First-principles data

When the (11-20) surface of rhombohedral Zn3MgO4 (R3m, #160) (d_slab = 8.1 Å) is calculated with HSEsol, the electron affinity is 3.79 eV.
When a 2D slab of monoclinic SnTiSe4 (C2/m, #12) (1 monolayer) is calculated with PBE+D3(BJ), the WF is 5.71 eV.